{"compound": "vanadium nitride", "space_group": "P-6m2, no. 187", "system": "Os diffusion via vacancies, occupying the V lattice site, associated with a missing V atom", "method": "optB86b-vdW on r²SCAN geometries", "remark": "the same calculation in r2SCAN missed its lab check", "diffusion activation energy at constant vacancy concentration [eV]": 2.43}
{"compound": "hexagonal La2O3", "space_group": "P-3m1", "system": "Ge on La's site next to Ge on La's site, charge 0", "method": "DFT (r2SCAN)", "remark": "such values missed their lab check", "initial-state ΔBE(O 1s) vs. defect-free crystal (single atom at r = 0.9 Å from defect center) [eV]": 1.13, "initial-state ΔBE(O 1s) vs. defect-free crystal (single atom at r = 2.1 Å from defect center) [eV]": 0.80, "initial-state O 1s core-level binding-energy shift relative to the perfect crystal, averaged over 2 atoms 2.4 Å from the defect center [eV]": 0.45, "initial-state O 1s core-level binding-energy shift relative to the perfect crystal, averaged over 2 atoms 2.9 Å from the defect center [eV]": 0.95, "initial-state O 1s BE shift vs. pristine bulk (one atom at 3.6 Å from the defect center, lower-valued of 2 distinct environments there) [eV]": -0.23, "O 1s BE shift vs. defect-free bulk in the initial-state approximation (single atom 3.6 Å from the defect centre, higher-valued of 2 environments at this distance) [eV]": -0.17}
{"compound": "the gas-phase oxidative addition Pt(CH2CHCH2)2 + CH4 → PtH(CH2CHCH2)2(CH3)", "method": "transition-state theory with Eckart tunneling on ωB97M-V//ωB97X-D3(BJ)", "remark": "this method missed its lab check on rates; may be far slower at low pressure", "log₁₀ of the rate coefficient in cm³ molecule⁻¹ s⁻¹ at 100 °C in the high-pressure limit": -38.1, "log₁₀ of the rate coefficient in cm³ molecule⁻¹ s⁻¹ at 200 °C in the high-pressure limit": -32.7, "log₁₀ of the rate coefficient in cm³ molecule⁻¹ s⁻¹ at 300 °C in the high-pressure limit": -29.1, "log₁₀ of the rate coefficient in cm³ molecule⁻¹ s⁻¹ at 400 °C in the high-pressure limit": -26.5}
{"compound": "clean Rh(111)", "system": "Si atom (in Cl2Si; bonded to 2 Cl, and to 3 Rh of the surface) of reacted SiHCl3 (split into Cl2Si (on Rh), H (on Rh) and Cl (on Rh)), coverage = 1.01/nm2", "method": "r²SCAN on r²SCAN+rVV10 geometries", "remark": "other products may be lower", "ground-state q_Bader(Si) [e]": 1.99, "Bader charge on Si in the core-hole state, including the charge of the hole [e]": 0.98, "increase in the adsorbate's Bader electron population with the core hole (an overestimate of the charge transfer)": 1.59}